DFT results

Crystal, Symmetry, System, Functional, Theoretical smallest direct gap [eV]
Al4 Ga1 N6 Y1, Cm, biaxially strained by +1% in the (001) plane, LDA, 2.775
Mo1 Se4 W1, -, ultrathin sheet, PBEsol, 1.558